crystal & symmetry & case & functional & remark & relaxed d_1,2 (top layer = 1) [Å] & relaxed d_2,3 (top layer = 1) [Å] & relaxed d_3,4 (top layer = 1) [Å] \\
\hline
Ru & #194 & substrate-free layer, 1.41 nm thick, parallel to the (10$\bar{1}$0) plane, 12 atomic planes, both surfaces ending in Ru 0.78 Å above the adjacent plane as cut & DFT-r2SCAN & magnetic here, unlike the bulk, perhaps spuriously & 0.686 & 1.547 & 0.778 \\